DFT results

compound  space group  system  functional  remark  result
CuBe  Pm-3m  in tension along [111], other stresses relaxed  r2SCAN  past the first instability in r2SCAN  transverse strain (along [1-10], at 12.5% tensile strain) -2.1 %; transverse strain (along [1-10], at 15% tensile strain) -2.5 %; transverse strain (along [1-10], at 17.5% tensile strain) -3.1 %; transverse strain (along [1-10], at 20% tensile strain) -3.5 %; transverse strain (along [1-10], at 22.5% tensile strain) -4.0 %; transverse strain (along [1-10], at 25% tensile strain) -4.5 %
amorphous Al2O3 with fluorine, reconstructed  -  one impact of a neutral 25 eV H atom, normal incidence aimed 1.32 Å from F and 1.45 Å from Al, these being 0.7 Å above and 0.5 Å below the top respectively, slab at 0 K, at F_max on the projectile  RPBE on r2SCAN geometries  not checked against measurements; one trajectory, not a mean; a learned potential made the glass  potential energy (relative to the slab at rest and the projectile far away) 12.76 eV
single zinc adatom supported on monolayer SnS2 in the 1T phase  -  -  transition-state theory on rev-vdW-DF2 with r2SCAN+rVV10's prefactor  the same calculation in r2SCAN+rVV10 missed its lab check on barriers  rate per path of hopping in the easiest direction (25 °C) 0.042 s⁻¹; rate per path of hopping in the easiest direction (100 °C) 29 s⁻¹; rate per path of hopping in the easiest direction (250 °C) 51000 s⁻¹; rate per path of hopping in the easiest direction (400 °C) 3.2e+06 s⁻¹
an interstitial N2 molecule in amorphous Ga-Zn oxide (Ga:Zn = 2:1)  -  mean over sites beside voids  HSE06 (relaxed in HSE06)  a learned potential made the glass; not checked against measurements; a lower hop is often missed; one hop doesn't show how mobile it is  lowest single-hop barrier (charge 0, N2 moves to another place) 1.41 eV